DFT results

[HLE17] FeV (space group Pm-3m), -1% biaxial strain in the (001) plane (remark: doubtful): total magnetic moment per atom = 0.05 Bohr magnetons per atom; vs experiment: unstrained FeV (CuZn type, Pm-3m): saturation moment per atom 0.49 μB (0 K, ordered state)
[OFR2] titanium selenide Ti₂Se₃ (space group R3̄c), (0001) biaxial strain, ε = -0.5%: calculated Eg = 0.00 eV
[r2SCAN meta-GGA] CuPd (space group P3m1), on the lattice of RhPd: (ρλ)_ab = 6.794 10⁻¹⁶ Ω m², ρ × λ parallel to the c axis = 14.82 10⁻¹⁶ Ω m²
[GW (G0W0 from r²SCAN)] magnesium scandium aluminum oxide Mg₂ScAl₃O₈ (space group R3̄m): calculated Eg = 7.30 eV
[DD-r²SCANH] AlO (aluminium(II) oxide) (space group Imm2): calculated minimum direct energy gap = 4.118 eV
[HSE06+D3(BJ)] SnZr₂S₂Se₄ (space group C2): wavenumber of the lowest-lying optical phonon at the Brillouin zone centre (negative if imaginary) = 43.65 cm-1
[r²SCAN50] GaAlB₂N₄ (space group R3m): calculated minimum direct energy gap = 8.181 eV
[r2SCAN meta-GGA] Ta-Ni-Al compound TaNiAl (space group Imma), same cell size and shape as TaAgAl: wavenumber of the lowest-lying optical phonon at the Brillouin zone centre (negative if imaginary) = 24.82 cm-1